Calculated properties

Within HSE06, BaNiSi₂O₆ in I4/mmm, tetragonal is found to have a calculated minimum direct energy gap of 3.95 eV. Within HSE06, elpasolite K₂NaScF₆ in Fm-3m, cubic is found to have a calculated minimum direct energy gap of 9.18 eV. Mn₂VSe₃ in R3m, rhombohedral was studied in HSE06, where its calculated minimum direct energy gap equals 2.53 eV. Rb₅NaSe₃ in Amm2, orthorhombic was studied in HSE06, where its calculated minimum direct energy gap equals 2.59 eV. Within HSE06, AcMg₃P₃ in P6₃/mmc, hexagonal is found to have a calculated minimum direct energy gap of 1.90 eV. Within r2SCAN, lanthanum metaborate in C2/c, monoclinic is found to have a calculated minimum direct energy gap of 5.47 eV. Within r2SCAN+rVV10, K₃Sc₄NbO₁₀ in P1, triclinic is found to have a calculated minimum direct energy gap of 4.04 eV. RbBSe₃ in P2₁/c, monoclinic was studied in HSE06, where its calculated minimum direct energy gap equals 2.62 eV.